First-principles data

| crystal | symmetry | case | functional | remark | result |
|---|---|---|---|---|---|
| monoclinic CdZnGe2O6 | C2/c, monoclinic | - | r²SCAN | - | average volume per atom 13 Å³ per atom |
| CuAu-ordered copper indium sulfide | P-4m2, tetragonal | P(S), 1 out of 16 | N12 | - | ΔE_sub 1.2 eV |
| hexagonal In2SeS | P63mc, hexagonal | - | rVV10 | - | calculated bandgap 0.2 eV |
| Zr2Se3Te | - | nanosheet | PBEsol | - | EA 5.1 eV |
| tetragonal V5Rh4Pd | P4/mmm, tetragonal | - | PET-OMAD-S (machine-learned potential) | - | E_f -0.4 eV atom⁻¹ |
| RuPdGa2 | - | (110) film, about 9 Å thick, with Sn for the outermost Ga | rev-vdW-DF2 | - | electronic DOS in a window of about ±0.2 eV centered on the Fermi energy 0.444 states/eV per atom |
| trigonal molybdenum phosphide (MoP) | P3m1, trigonal | Cu(Mo), 1 out of 18 | LDA (VWN) | - | electronic DOS in a window of about ±0.4 eV centered on the Fermi energy 0.399 states/eV per atom |
| SrCaS2O8 | P-3m1 | F substituting for O (1-fold site), 1 in 24 | SevenNet-0 (machine-learned potential) | - | ΔE_sub 1.0 eV |
| rhombohedral RuIr4 (10-11) surface | R-3m, rhombohedral | film thickness 4.7 Å | r²SCAN | - | electronic DOS in a window of about ±0.2 eV centered on the Fermi energy 1.375 states/eV per atom |
| Sc6MnAs2 | P-62m | neutral H interstitial, 27-atom cell | HISS | - | electronic DOS in a window of about ±0.4 eV centered on the Fermi energy 0.586 states/eV per atom |
| monoclinic LaPdCuSn2 (1 0 0) surface | P21/m, monoclinic | film thickness 9.1 Å | r²SCAN | - | electronic DOS in a window of about ±0.2 eV centered on the Fermi energy 0.604 states/eV per atom |
| Pb2Cd2S3Te | Cm | (010) surface, 8.2 Å film | PBEsol | doubtful: the cells may differ in a second way, such as a distortion that only some of them made, so their differences needn't come from the stated change | surface energy per unit area 0.3 J m-2 |
| SrO2 | Immm | (100) surface, 6.3 Å film | HSE06+BSE | - | binding energy of the lowest Q = 0 exciton 1.929 eV; lowest bright exciton energy 2.437 eV |
| monoclinic W4MoGe5Si5 | Cm, monoclinic | - | HSE06 | - | electronic DOS in a window of about ±0.4 eV centered on the Fermi energy 0.096 states/eV per atom |
| orthorhombic K3Ta2NbO9 | Cmmm, orthorhombic | F(i)^×, supercell size: 30 atoms, reference: pure elements | vdW-DF-cx | doubtful: it includes the strain energy of another functional's geometry | formation energy 1.0 eV |
| orthorhombic HfNb3CN2 (0 1 0) surface | Imm2, orthorhombic | film thickness 11.1 Å | PBEsol | - | electronic DOS in a window of about ±0.2 eV centered on the Fermi energy 0.479 states/eV per atom |